Computed values

Formula; Symmetry; Case; Theory; Remark; Result
ScBiS2; C2/c; (010) surface, 7.3 Å film; DFT (r2SCAN); -; surface energy per unit area 0.53 J m⁻²
(010)-oriented orthorhombic Hf2NbAl surface; Cmcm; 4.9 Å film; PET-OMAD-S (machine-learned potential); -; surface energy per unit area 1.97 J m⁻²
orthorhombic CaMgTi2O6; Pmn2_1; -; MACE-MPA-0 (machine-learned potential); -; volume 10.9 Å³ per atom
(001)-oriented orthorhombic Au6Ag5In surface; Immm; 12.2 Å film; AM05; doubtful; average DOS within approximately ±0.2 eV of the Fermi level 0.320 states/eV per atom
orthorhombic InGa3As4; Pmm2; Al on the In site, 1 in 4; DFT (r2SCAN); -; "unit cell dimension a 4.060 Å; b lattice parameter 8.133 Å; lattice parameter c 5.755 Å; average distance from the dopant site to its 4 nearest neighbors 2.464 Å; volumetric strain based on volume per atom -1.383 %"
V5S4; I4/m; Sb substituting for V (12-fold site), 1 in 15; HSEsol; -; average DOS within approximately ±0.4 eV of the Fermi level 0.395 states/eV per atom
tetragonal Cd2Hg3Zn3Te8; P-4; Al on the Zn site (site 2 of 2), 1 in 6; DFT (r2SCAN); doubtful; substitution energy 0.50 eV
monoclinic SnGeSe2; P2_1/m; nanosheet, 2 layers; DFT (r2SCAN); -; E_vac − E_CBM 3.51 eV
monoclinic La3InSn3; C2/m; -; DFT (r2SCAN); -; average DOS within approximately ±0.4 eV of the Fermi level 0.644 states/eV per atom
monoclinic K2NaGaI4; P2/m; -; DFT-PBEsol; -; E_f -1.26 eV/atom
monoclinic La2TaNbO8; C2; neutral Ar interstitial defect, 24-atom cell; B3PW91; -; "theoretical max. energy gap near E_F 5.218 eV; theoretical HOMO-LUMO gap 5.218 eV"
monoclinic CaAg2Cu9; C2/m; neutral Cu vacancy (site 3 of 3), 36-atom cell, from the pure elements; DFT-PBEsol; -; formation energy 1.15 eV
(110)-oriented tetragonal HfZrTi2N4 surface; P4mm; 6.6 Å film; MS-B86bl; -; work function Φ 2.11 eV
tetragonal Ba2SrPd4Sn3; P-4m2; neutral Sn vacancy (5-fold site), 30-atom cell, from the pure elements; DFT-PBEsol; -; formation energy 2.53 eV
(10-10)-oriented hexagonal TiAl2 surface; P6_3/mmc; 13.2 Å film; hybrid DFT (HSE06); doubtful: it includes the strain energy of another functional's geometry; surface energy per unit area 1.65 J m⁻²
(100)-oriented tetragonal BaScSi surface; P4/nmm; 7.2 Å film; HSEsol; -; work function Φ 2.85 eV
Cs4Fe2O5; C2/c; Ge substituting for Fe, 1 in 8; hybrid DFT (HSE06); "not the ground state; doubtful"; theoretical max. energy gap near E_F 1.394 eV
cubic Pd4Al7Co; Fd-3m; far pair; DFT (r2SCAN); -; shortest Co–Co distance 5.091 Å
CaMg2S3; P-3m1; (10-10) surface, 9.8 Å film; hybrid DFT (HSE06); -; theoretical band-gap energy 1.68 eV
cubic Pt3S2O2; P4_232; -; DFT-PBEsol; doubtful; average DOS within approximately ±0.4 eV of the Fermi level 0.890 states/eV per atom
tetragonal MgVCo2; P4/mmm; neutral Mg vacancy, 32-atom cell; DFT (r2SCAN); doubtful; "average DOS within approximately ±0.4 eV of the Fermi level 0.610 states/eV per atom; DOS spin polarization near E_F 15.22 %; net magnetic moment of the simulation cell (spin only) 10.16 μB; maximum spin magnetic moment on a single atom 1.117 μB"
Ti2Co3Al; Cmmm; -; DFT (r2SCAN); -; "unit cell dimension a 4.147 Å; b lattice parameter 12.44 Å; lattice parameter c 2.953 Å"
orthorhombic YAgSeTe; Cmm2; neutral Se self-interstitial, 32-atom cell, from the pure elements; DFT (r2SCAN); -; formation energy 0.53 eV
(110)-oriented tetragonal V4Mo5 surface; I4/mmm; 19.4 Å film; r2SCAN+SOC; doubtful: it includes the strain energy of another functional's geometry; surface energy per unit area 2.85 J m⁻²
Ge3Si6C; R3m; (11-20) surface, 5.6 Å film; hybrid DFT (HSE06); doubtful: the cells may differ in a second way, such as a distortion that only some of them made, so their differences needn't come from the stated change; work function Φ 4.96 eV
MgAl4O7; C2/c; -; revPBE0; -; "theoretical max. energy gap near E_F 7.042 eV; theoretical HOMO-LUMO gap 7.042 eV"
tetragonal Rb2MoBr5I; I4mm; neutral Mo vacancy, 36-atom cell; DFT-PBEsol; -; "average DOS within approximately ±0.4 eV of the Fermi level 0.352 states/eV per atom; DOS spin polarization near E_F 90.82 %; net magnetic moment of the simulation cell (spin only) 6 μB; maximum spin magnetic moment on a single atom 1.555 μB"
monoclinic MgZr2; C2/m; Na on the Zr site, 1 in 24; DFT (r2SCAN); -; average DOS within approximately ±0.4 eV of the Fermi level 0.757 states/eV per atom
trigonal La3Se2S; P-3m1; neutral antisite Se on the S sublattice, 24-atom cell; DFT (r2SCAN); -; average DOS within approximately ±0.4 eV of the Fermi level 0.576 states/eV per atom
(010)-oriented double perovskite Ca2ScOsO6 surface; -; 5.6 Å film; r2SCAN+D3(BJ)-ATM; not the ground state; theoretical band-gap energy 1.18 eV
C49 TiSi2; -; Mo on the Si site (12-fold site), 25% Mo; TPSS; -; average DOS within approximately ±0.4 eV of the Fermi level 0.508 states/eV per atom
SrReO3; C2/m; (100) surface, 12.3 Å film; DFT (r2SCAN); -; ionisation energy 3.30 eV